Compound  Space group  Method  Calculated bandgap energy [eV]
Y2CS  No. 166  r²SCAN  0.1